{"formula": "a free-standing (111) film of 5 cation layers cut from cubic P-43m HfO2", "case": "with 4 H2O taken up on each face per 44 Å² cell", "xc": "r²SCAN+rVV10", "remark": "not checked against measurements; the film left that phase as it relaxed, and what it became depends on the search; some molecules are loosely bound and turn easily; sensitive to the arrangement of H", "mean bond length of OH bound to 2 cations (at the face with the lower vacuum level) [Å]": 2.25, "mean Bader charge of OH bound to 2 cations (at the face with the lower vacuum level) [e]": -0.71, "mean Bader charge of H2O bound to no cations (at the face with the lower vacuum level) [e]": -0.01, "mean bond length of H2O bound to 1 cation (at the face with the lower vacuum level) [Å]": 2.31, "mean Bader charge of H2O bound to 1 cation (at the face with the lower vacuum level) [e]": 0.01}
{"formula": "antipolar o-ZrO₂ (211) film (Pbca, freestanding, 5 cation layers thick)", "case": "indexed on a 10.1 × 5.3 × 5.1 Å cell, with 8 H2O taken up on each face per 91 Å² cell", "xc": "r²SCAN+rVV10", "remark": "not checked against measurements", "mean bond length of OH bound to 2 cations (at the surface) [Å]": 2.22, "mean Bader charge of OH bound to 2 cations (at the surface) [e]": -0.70, "mean bond length of OH bound to 3 cations (at the surface) [Å]": 2.30, "mean Bader charge of OH bound to 3 cations (at the surface) [e]": -0.70, "mean Bader charge of H2O bound to no cations (at the surface) [e]": -0.01, "mean bond length of H2O bound to 1 cation (at the surface) [Å]": 2.35}
{"formula": "free-standing (111) slab of polar orthorhombic (Pca21) Hf₀.₅Zr₀.₅O₂ with 2 cation layers", "case": "polar axis c, Hf and Zr in alternate planes, with 1 × (OH⁻ added on the positive face and H⁺ added on the negative face) per 45 Å² cell", "xc": "r²SCAN+rVV10", "remark": "not checked against measurements", "mean bond length of OH bound to 2 cations (at the polarization's negative face) [Å]": 2.20, "mean Bader charge of OH bound to 2 cations (at the polarization's negative face) [e]": -0.71}